First-principles data

baddeleyite-type hafnium oxide, interstitial B (B_i), total magnetic moment 0 μB for q = +1 and 1 μB for q = 0; HSE06 (remark: one charge is never the lowest (negative U); such energies were too low in their lab check); vertical optical transition energy for electron ionization at q = 0: 2.11 eV